Calculated properties

* r-BN in R3m, free-standing 2D crystal, 2 layers: LDA (remark: doubtful) E_vac − E_CBM 1.68 eV; vs experiment: BN (cubic, F-43m): electron affinity = -0.3 eV
* MnZrO3 in R3c: r²SCAN max. atomic spin moment ms 4.467 μ_B
* ordered Cs0.5Rb0.5Cl (10-10) in P-3m1, 16.0 Å film: r²SCAN calculated Eg 5.26 eV
* Al3PAsSb in P3m1, neutral Al antisite on the Sb site, 24-atom cell, from the pure elements: r²SCAN (remark: doubtful) formation enthalpy 2.02 eV
* 1T-VTe2, free-standing 2D crystal, 5 layers: PBE+D3(BJ) net magnetic moment μ 0.23 μB/atom
* Y3InN4 in R-3m, substitutional Sn on the Y site (site 1 of 2), 1 in 12: r²SCAN a 3.423 angstrom, unit cell dimension c 33.07 angstrom, mean dopant-site bond length (CN = 6) 2.339 angstrom, relative change in volume per atom -1.059 %
* NbVO4 in Cmmm: r2SCAN+rVV10 (remark: doubtful: the run may have ended in a false, metastable or unconverged electronic or spin state) average DOS within approximately ±0.4 eV of the Fermi level 0.388 states/eV per atom, spin polarization P close to the Fermi level 91.96 %
* ordered In0.5Ga0.5As0.75Sb0.125P0.125 in Pm: SevenNet-l3i5 (machine-learned potential) polycrystalline longitudinal sound velocity 4.019 km s⁻¹, S-wave velocity of the polycrystalline material 2.188 km s⁻¹, elastic Debye temperature θD 242.0 K
* NbMoSe4 in Pmmn, free-standing 2D crystal, 2 layers: PBE+D3(BJ) cleavage energy 0.64 J m⁻²
* Ba2SrHfTi2O9 in P3m1: GGA-PBE electron effective mass 0.70 mₑ
* GaSe, free-standing 2D crystal: r²SCAN E_vac − E_CBM 3.49 eV
* Sn4S5Se3 in R3m, Br substituting for S (site 3 of 3), 20% Br: LDA a 7.472 angstrom, unit cell dimension c 18.06 angstrom, mean dopant-site bond length (CN = 3) 2.883 angstrom, relative change in volume per atom 2.432 %
* InGa2Sb3 in Imm2: GGA-PBE bulk modulus 42 GPa
* NbSi2, (0001) surface slab, about 9 Å thick, with Mo for the outermost Nb: GGA-PBEsol average nearest-neighbor distance 2.510 angstrom, thickness excluding van der Waals radii 6.613 angstrom, distance from a substituted site to the nearest host atom in the film 2.438 angstrom
* CoNiGeSi, (001) surface slab, about 9 Å thick (on the ordered crystal's own axes), with Pt for the outermost Co: r²SCAN average DOS within approximately ±0.2 eV of the Fermi level 0.445 states/eV per atom
* 1T-TiS2, substitutional Bi on the Ti site, 1 in 9: PET-MAD-S 1.6 (machine-learned potential) (remark: doubtful: it includes the strain energy of another functional's geometry) substitutional energy 4.78 eV
* TiNbO4 (100) in I-4m2, 7.8 Å film: SevenNet-l3i5 (machine-learned potential) surface energy σ 0.61 J m⁻²
* NaMoO2 (11-20) in R-3m, 7.1 Å film: GGA-PBEsol average nearest-neighbor distance 2.105 angstrom, film thickness measured between the outermost atomic centers 6.399 angstrom, shortest nearest-neighbor distance 1.978 angstrom
* AuCu2Sn (100) in Ama2, 4.3 Å film: PBE+rVV10L (remark: doubtful: it includes the strain energy of another functional's geometry) surface energy σ 0.98 J m⁻²
* ordered AlP0.5As0.5 (11-20) in R3m, 11.8 Å film: GGA-PBE IP 5.61 eV
* InGa3Al2N6 in Cm: WC average volume per atom 11.9 Å3/atom
* Ga2NAs (11-20) in R3m, 7.2 Å film: PET-MAD-S 1.6 (machine-learned potential) surface energy σ 0.26 J m⁻²
* ordered GaTe0.25Se0.25S0.5, free-standing 2D crystal: SevenNet-0 (machine-learned potential) (remark: doubtful: the cell and its end members may not have kept one structure) mixing enthalpy ΔH_mix with respect to Ga2SeS and Ga2TeS in the same 2D structure -8.305 meV per atom
* Cd3SeTe2 (010) in Imm2, 6.7 Å film: r²SCAN IP 5.66 eV